With r2SCAN ΔSCF on r2SCAN+rVV10 geometries, we obtain for a Si atom (in C2H7O3Si; bonded to 3 O, and to O of the surface) of the adsorbed product of the step O-Si(nPr)(OMe)2* + H2O → O-Si(OH)(OMe)2* + C3H8 (earlier: Si(nPr)(OMe)3 binds at O-H and loses OMe as MeOH) on silanol-terminated SiO₂ (α-cristobalite, (101) face) with 4.9 single ≡Si–OH sites per nm² (adsorbed at an areal density of 0.61/nm²) (remark: its lab check passed, but had no case like this; the product may have lower forms) a Si 2p3/2 core-electron binding energy (CEBE) from the adsorbate-free substrate's vacuum level on a scale anchored to one measured line of 108.36 eV, a Si 2p3/2 relative binding energy (substrate line set to zero) of -0.29 eV, an initial-state term of ΔEB(Si 2p3/2) relative to the substrate line of -0.45 eV and a final-state term of ΔEB(Si 2p3/2) relative to the substrate peak of 0.16 eV.
Calculations on vacancy-compensated N-doped ZrO₂ (monoclinic, P21/c) with 3.12% N on anion sites and 1.56% vacancies on O sites (Zr₃₂O₆₁N₂ cell, energetically most favorable orientation of this phase when held to the polar phase's (111) plane at -2% equibiaxial strain) with r2SCAN (remark: not checked against measurements; the monoclinic phase is strongly distorted) yield a mean static dielectric constant at fixed strain of 23.0, a clamped out-of-plane static permittivity, long axis ≈55° and twofold axis ≈55° from the film normal, normal within its acute angle of 23.2, a mean electronic dielectric constant of 4.95, a smallest eigenvalue of the static εr tensor at zero strain change of 17.5, a middle eigenvalue of the static dielectric tensor at fixed strain of 23.2 and an ε_max^S (static, largest principal value) of 28.1.